Simulation summary

Compound & Symmetry & System & Functional & Remark & Hole capture barrier E$_{b}$ (classical, CCD, initial charge state q = 0) [eV] & Marcus barrier for valence-band hole capture by the 0 charge state [eV] \\
\hline
α-Al$_{2}$O$_{3}$ & R$\bar{3}$c, #167 & Ni$_{\mathrm{Al}}$ center, net spin 0 μB at charge +1 and 1 μB at charge 0 & DFT-HSE06 & such barriers missed their lab check, and real ones can be far lower & 0.03 & 0.02 \\